Calculated properties

compound  symmetry  method  calculated smallest direct gap [eV]
Sc2TaBiO8  I-4, No. 82  r²SCAN+rVV10  2.158